Calculated properties

| compound | system | functional | remark | decadic logarithm of the reactive sticking coefficient at 300 °C in the absence of blocking by the layer |
|---|---|---|---|---|
| the reaction chd* → cyclo[CH2CHCHCHCHCH]* + H* on Rh(111) precovered with 7.9 CO per nm² | 1.01 nm² cell, chd: 1,3-cyclohexadiene | harmonic transition-state theory on optB88-vdW//rev-vdW-DF2 | the same calculation in rev-vdW-DF2 missed its lab check on clean surfaces' barriers; any barrier to entering the layer is left out | 0.0 |
| H elimination from adsorbed Ru(dmpd)2, Ru(dmpd)2* → Ru(CH3C(CH2)CHC(CH2)CH2)(dmpd)* + H*, on Ru(10-15) at a NH precoverage of 5.9 nm⁻² | 1.69 nm² cell, dmpd: 2,4-dimethylpentadienyl | harmonic transition-state theory on RPBE//rev-vdW-DF2 | the layer rearranges into a higher form than its reference, and a lower one may exist; the search may have missed a lower arrangement of the layer; may be too fast, as any rise to the separated fragments isn't counted | -25.6 |
| loss of one H atom from adsorbed N2H4 to the Mo(110) surface, leaving NH2NH* and H*, at a CO precoverage of 12.5 per nm² | 1.12 nm² of surface per periodic cell | harmonic transition-state theory on optB88-vdW//rev-vdW-DF2 | the same calculation in rev-vdW-DF2 missed its lab check on clean surfaces' barriers; any barrier to entering the layer is left out | -3.9 |